Computed values

pyrite-type MgTe2
functional: r2SCAN, on the structure from HSEsol
high-frequency dielectric constant calculated with r2SCAN: 8.74

Ga5Al5Sb8As2 (P2)
functional: r2SCAN, on the structure from r2SCANh
high-frequency dielectric constant calculated with r2SCAN: 11.90

Sb2OSe2 (C2/m, no. 12)
functional: r2SCAN, on the structure from HSE06+D3
high-frequency dielectric constant calculated with r2SCAN: 11.45

CaGe5(P2Se6)3 (P1, no. 1)
functional: r2SCAN, on the structure from r2SCAN+rVV10
high-frequency dielectric constant calculated with r2SCAN: 8.22